Computed values

Calculations on ferroelectric LiTaO3 (space group R3c) (-1.2% biaxial strain in the (11-20) plane) with HSE06@PBE yield a calculated E$_g$^dir of 5.818 eV. Experimentally, unstrained LiTaO3 (R3c) has a smallest direct gap of 4.9 eV (298 K).
Calculations on a two-dimensional crystal of In$_2$SeS (+2.4% in-plane biaxial strain) with BLYP yield a calculated E$_g$^dir of 0.867 eV.